With WC, we obtain for trigonal Cd₈S₅Se₂Te (P3m1) (remark: doubtful: it includes the strain energy of another functional's geometry) an E_f of -0.56 eV/atom.